First-principles data

Compound  System  Method  Remark  d_Ru-O (new bond, product state) [angstrom]
amorphous InGaZnO4 with 6.9 OH per 100 Å² of surface  reaction O-H* + RuCp2 → O-Ru(C5H5)* + CpH (RuCp2 = bis(cyclopentadienyl)ruthenium), 1.16 nm² cell  r2SCAN+rVV10  one patch of a glass that a learned potential made; the slab has a lower form  2.26